Simulation summary

DFT (PBEsol) predicts that a C-for-N substitution in AlIn$_3$NSb$_3$ (R3m, no. 160) (biaxially strained by +1.2% in the ordered crystal's own (0001) plane, 1 out of 4) has a theoretical gap between filled and empty levels of 0.000 eV.

PBE+D3 predicts that a neutral Se vacancy (6-fold site) in laitakarite (Bi4Se3) (R-3m) (28-atom cell) has a theoretical gap between filled and empty levels of 0.046 eV.

DFT (PBE) predicts that a neutral Ag vacancy in AgAuTe$_4$ (P2/c, no. 13) (periodic cell with 24 atoms) has a theoretical gap between filled and empty levels of 0.000 eV.

r2SCAN+D3(BJ) gives a neutral Ge-on-Se antisite in SnGeS3Se (P3m1) (24-atom cell) a theoretical gap between filled and empty levels of 0.000 eV.

DFT (PBEsol) predicts that a Zr-for-Hf substitution in F$_2$HfTe (P4/mmm, no. 123) (on 1 of 8 sublattice sites) has a theoretical gap between filled and empty levels of 0.043 eV.

DFT (PBEsol) predicts that Ca substituting for K (11-fold site) in K3As (P63/mmc) (16.7% Ca) has a theoretical gap between filled and empty levels of 0.000 eV.

DFT (PBEsol) predicts that a Cd-for-In substitution in GaInN$_2$ (R3m, no. 160) (on 1 of 7 sublattice sites) has a theoretical gap between filled and empty levels of 0.000 eV.

HSE06 hybrid DFT gives Fe substituting for Ti (site 2 of 2) in La2Ti2O7 (Cmc21) (1 in 8) a theoretical gap between filled and empty levels of 2.276 eV, a net spin moment of the cell of 4 μB and a largest spin moment on one atom of 3.151 μB.